Calculated properties

TaPd₃ (Pm-3m) / PET-OMat-S (machine-learned potential) (remark: without LO-TO splitting) / maximum zone-center phonon frequency (no LO-TO splitting): 191 cm⁻¹
palladium ditelluride (PdTe₂) (P-3m1) / GGA-PBEsol (remark: without LO-TO splitting) / maximum zone-center phonon frequency (no LO-TO splitting): 185 cm⁻¹
BC₂N (Pmm2), -2.25% biaxial strain in the (100) plane, other dimensions held / GGA-PBE (remark: without LO-TO splitting) / maximum zone-center phonon frequency (no LO-TO splitting): 1286 cm⁻¹
NiCu₂Al (F-43m), at 1.5 GPa / EAM (force field) (remark: without LO-TO splitting) / maximum zone-center phonon frequency (no LO-TO splitting): 286 cm⁻¹